C₁₀H₈N₂O₂ [No. 14]
functional: rVV10
average distance from the O site to its 2 nearest neighbors: 1.390 angstrom

ZnNaRbO₂ [No. 15]
functional: HSE06
average distance from the O site to its 2 nearest neighbors: 2.019 angstrom

AuAgK₂O₂ [No. 12]
functional: r²SCAN
average distance from the O site to its 2 nearest neighbors: 2.039 angstrom

C₁₈H₈O₄ [No. 14]
functional: HSE06+D3
average distance from the O site to its 2 nearest neighbors: 1.368 angstrom

silicon dioxide [No. 14]
functional: r²SCAN
average distance from the O site to its 2 nearest neighbors: 1.689 angstrom